Computed values

With SevenNet-l3i5 (machine-learned potential), we obtain for TiV2MoN4 (space group P3m1, no. 156) (P3m1 order with 4% unlike pairs) an energy relative to the P3m1 order with 9% unlike pairs of 5.609 meV/atom. With LDA, we obtain for VTaNb2N4 (space group P-6m2, no. 187) (P-6m2 order with 9% unlike pairs) (remark: doubtful: it includes the strain energy of another functional's geometry) an energy relative to the P3m1 order with 9% unlike pairs of -0.098 meV/atom.